r²SCAN run on (010)-oriented Ca₂ZnNAs surface in P2₁/m, No. 11, 7.6 Å film finished: electron affinity χ = 2.48 eV
DFT-LDA run on (001)-oriented rutile TiO₂ surface in P4₂/mnm, No. 136, 7.4 Å film finished: electron affinity χ = 4.25 eV; vs experimental value: TiO2 (rutile, P42/mnm): electron affinity 4 eV (single crystal, vacuum-reduced n-type, derived using Au work function 4.9 eV, Au Schottky barrier height)
TASK run on CoAsO₄ in C2/m, No. 12, isolated sheet, 4 layers finished: electron affinity χ = 5.68 eV
HSE run on (010)-oriented Pb₄SnSe₄Te surface in Cm, No. 8, 8.7 Å film finished: electron affinity χ = 3.38 eV
HISS run on (110)-oriented BaScAgS₂Se surface in Cmcm, No. 63, 11.5 Å film finished: electron affinity χ = 2.53 eV
DFT-LDA run on (11-20)-oriented SrGeTeO₆ surface in P312, No. 149, 5.1 Å film finished: electron affinity χ = 4.07 eV
HSE run on NiSnO3 in R-3, (10-11) surface, 8.6 Å film finished: electron affinity χ = 4.97 eV
HISS run on As₂Se₃ in P-3m1, No. 164, isolated sheet, 2 layers finished: electron affinity χ = 4.42 eV